First-principles data

bare silicon (001) surface with a 2×1 reconstruction, gain peak (mostly the Si-H stretch of SiH bonded to three Si) in the infrared difference spectrum (after less before, reacting groups only, field normal to the surface, 20 cm-1 line width) of the step H2O(g) → OH* + H* (at the two atoms of one dimer (bare Si and bare Si)), A_cell = 2.4 nm²; r²SCAN+rVV10 (remark: not checked against measurements; this method's intensities are noisy on Si and Ge, and weak ones by twofold or more; the product may have lower forms); height-matched single-line IR intensity gained per simulation cell: 14 km/mol
β-Si3N4(0001) with surface densities of 6.0 nm⁻² for NH2 and 6.0 nm⁻² for NH, gain peak (mostly the N-H stretch of hydrogen-bonded NH2 bonded to two Si; the lower in wavenumber of 2 such) in the infrared difference spectrum (after less before, reacting groups only, field normal to the surface, 20 cm-1 line width) of the step N-MoF5* + N2H4 → N-MoF4(NHNH2)* + HF (earlier: MoF6 binds at N-H and loses F as HF; one surface proton had also moved), A_cell = 1.5 nm²; r²SCAN+rVV10 (remark: not checked against measurements; the product may have lower forms); height-matched single-line IR intensity gained per simulation cell: 100 km/mol
OH-terminated amorphous SiO2 (4.1 OH nm⁻²), gain peak (mostly the O-H stretch of hydrogen-bonded OH bonded to Si; the higher in wavenumber of 2 such) in the infrared difference spectrum (after less before, reacting groups only, field normal to the surface, 20 cm-1 line width) of the step O-SiHCl2* + H2O → O-SiHCl(OH)* + HCl (earlier: SiHCl3 binds at O-H and loses Cl as HCl), A_cell = 1.5 nm²; r²SCAN+rVV10 (remark: not checked against measurements; one small patch, and a learned potential made the glass; the product may have lower forms); height-matched single-line IR intensity gained per simulation cell: 74 km/mol
AlN(10-10), with one NH2 on each top Al and one H on each top N, gain peak (mostly the symmetric N-H stretch of weakly hydrogen-bonded NH2 bonded to Al; the lower in wavenumber of 2 such) in the infrared difference spectrum (after less before, reacting groups only, field normal to the surface, 20 cm-1 line width) of the step N-H* + MoO2Cl2 → N-MoO2Cl* + HCl, 0.9 nm² cell; r²SCAN+rVV10 (remark: not checked against measurements; the product may have lower forms); height-matched single-line IR intensity gained per simulation cell: 4.1 km/mol
(-111) facet of monoclinic HfO2 hydroxylated to 2.3 terminal and 2.3 bridging OH sites per nm², gain peak (mostly the O-H stretch of hydrogen-bonded OH bonded to two Hf; the lower in wavenumber of 2 such) in the infrared difference spectrum (after less before, reacting groups only, field normal to the surface, 20 cm-1 line width) of the step O-H* + MoO2Cl2 → O-MoO2Cl* + HCl, A_cell = 1.3 nm²; r²SCAN+rVV10 (remark: not checked against measurements; the product may have lower forms); height-matched single-line IR intensity gained per simulation cell: 21 km/mol